First-principles data

compound	symmetry	case	experimental value	functional	remark	result
ZnGa₂SiO₆	#187	-	-	hybrid DFT (HSE06)	-	theoretical smallest direct gap 0.311 eV
InAlCl6	C2	+1.5% uniaxial strain along [100]	-	r2SCAN+rVV10	-	strong-absorption edge at α = 10 × 10⁴ cm⁻¹ 4.713 eV; 589 nm reflectivity 9.503 %; n at 589 nm 1.891; imaginary refractive index (589 nm) 0.000; n at 193 nm 2.105; imaginary refractive index (193 nm) 0.281
C₂H₁₂F₆N₆Ti	#12	(001) in-plane biaxial strain of +2.4%, no out-of-plane cell relaxation	-	r2SCAN+D3(BJ)	doubtful	harmonic average of the effective mass of holes over crystal directions 2.406 m0
nitrogen	#20	under 0.5 GPa pressure	N2 (solid) at ambient pressure: refractive index = 1.22 (4 K)	M06-SX	-	strong-absorption edge at α = 10 × 10⁴ cm⁻¹ 10.90 eV; 589 nm reflectivity 2.545 %; n at 589 nm 1.380; imaginary refractive index (589 nm) 0.000; n at 193 nm 1.447; imaginary refractive index (193 nm) 0.000